{"compound": "Cd2Mn2SSe3", "space_group": "P1", "method": "PET-OMat-S+D3(BJ) (machine-learned potential)", "shear modulus (VRH average) [GPa]": 12.80, "VRH-averaged elastic modulus E [GPa]": 35.53, "Hill-averaged Poisson ratio": 0.387, "longitudinal acoustic velocity (polycrystalline average) [km s⁻¹]": 3.776, "v_t (polycrystal) [km s⁻¹]": 1.619, "Θ_D (elastic) [K]": 184.7}
{"compound": "GeNH6F", "space_group": "R3m", "method": "HSE06+D3", "calculated minimum direct band gap [eV]": 6.484, "directionally averaged hole effective mass (harmonic mean) [m₀]": 1.388}